DFT results

Q: What does DFT (r2SCAN) give for rhombohedral VZrCr2O6 (space group R3, rhombohedral) (remark: the magnetic order is undecided)?
A: The net moment is 0.00 μB/atom.

Task: estimate the DFT (r2SCAN) result for Ba4CoOs2O12 (space group R-3m) (remark: the magnetic order is undecided).
Answer: net moment 0.00 μB/atom

Q: What does DFT (r2SCAN) give for BaLaGa3O7 (space group Cmm2)?
A: The net moment is 0.00 μB/atom.

Q: What does DFT (PBEsol) give for CaTiTa2V2Co2Ru3Sb6 (space group P3m1)?
A: The net moment is 0.00 μB/atom.

Task: estimate the r2SCAN+U result for double perovskite MnNiTl2O6.
Answer: net moment 0.50 μB/atom

Q: What does r2SCAN+D4 give for monoclinic C8H10BN (space group P21, monoclinic)?
A: The net moment is 0.00 μB/atom.

Q: What does r2SCAN+U give for CaMnAlF7 (space group P2/m)?
A: The net moment is 0.00 μB/atom.

Task: estimate the r2SCAN+rVV10 result for tetragonal Sn2Th3S3 (space group I4/mmm, tetragonal).
Answer: net moment 0.00 μB/atom

Q: What does hybrid DFT (HSE06) give for LiAlSn3O8 (space group P63mc)?
A: The net moment is 0.00 μB/atom.

Task: estimate the DFT (r2SCAN) result for rhombohedral GaBe8Co (space group R3m, rhombohedral).
Answer: net moment 0.00 μB/atom

Task: estimate the DFT (r2SCAN) result for CsHf3Bi4As (space group P6/mmm).
Answer: net moment 0.00 μB/atom

Q: What does hybrid DFT (HSE06) give for hexagonal scandium aluminate (ScAlO3) (space group P63/mmc, hexagonal)?
A: The net moment is 0.00 μB/atom.